Calculated properties

## GaCo<sub>2</sub>Mg in P4/mmm
r²SCAN + SOC results
orbital moment μ<sub>L</sub> of Co for b-axis magnetisation: 0.059 μ_B

## MgSrSi in Pnma, Sr self-interstitial, in the growth limit that most favours this defect
r²SCAN with HSE06 band edges results
remark: further charges may be stable
formation energy at the VBM for charge state +2: 2.88 eV
formation energy at the VBM for charge state +1: 3.21 eV
formation energy at the VBM for charge state 0: 3.56 eV

## Ga<sub>0.75</sub>In<sub>0.25</sub>N/Al<sub>0.625</sub>In<sub>0.375</sub>N heterojunction, coherently strained to (0001)-oriented ZnO
HSE06 + SOC results
remark: this method failed a lab check: barrier for holes
valence band offset of Ga0.75In0.25N with respect to Al0.625In0.375N: 0.346 eV

## Sr2MnCrO6 in P4/mmm
hybrid DFT (HSE06) results
calculated E<sub>g</sub>: 0.88 eV

## AgFeSe<sub>2</sub>O<sub>8</sub> in C2/m, T/K = 300
r²SCAN+U results
50% quantile of the κ<sub>L</sub>-weighted phonon frequency distribution: 80 cm-1

## CrOF in Cmcm
r²SCAN + SOC results
magneto-crystalline anisotropy energy density K<sub>MCA</sub>: 0.017 MJ/m³
E<sub>MCA</sub>: 0.0041 meV per magnetic atom

## Ni<sub>6</sub>CoCr in Amm2
r²SCAN + SOC results
local orbital moment on Co for spin quantisation along the a axis: 0.084 μ_B

## Ba3Sc2S6 in I4/mmm
r²SCAN + SOC results
Seebeck coefficient S<sub>a</sub> of the undoped material at 600 K: 231 uV/K
intrinsic Seebeck coefficient along the c axis at 600 K: -1380 uV/K

## NbLi<sub>3</sub>O<sub>4</sub> in P2/c, C-for-O substitution, 4g site at (0.27, 0.39, 0.5), under growth conditions most favorable to the defect
r²SCAN with HSE06 band edges results
remark: further charges may be stable
formation energy at the VBM for charge state +3: -4.47 eV
formation energy at the VBM for charge state +1: 1.73 eV

## Ir<sub>5</sub>Y<sub>2</sub>GeB<sub>2</sub> in P4/mbm
DFT (r2SCAN) results
V<sub>zz</sub> at the B nucleus: -0.30 ×10²¹ V/m²
B NQCC (absolute value): 0.293 MHz
highest NQR transition frequency for B: 0.151 MHz

## IrLa<sub>2</sub>CaBa in P4/mmm
DFT (r2SCAN) results
V<sub>zz</sub> at the Ir nucleus: -37.3 ×10²¹ V/m²
electric field gradient asymmetry η at the iridium nucleus: 0.00
Ir NQCC (absolute value): 737 MHz
highest NQR transition frequency for Ir: 368 MHz

## Pt<sub>2</sub>MnCa<sub>2</sub> in Immm
DFT (r2SCAN) results
V<sub>zz</sub> at the Pt nucleus: -32.3 ×10²¹ V/m²
electric field gradient asymmetry η at the platinum nucleus: 0.41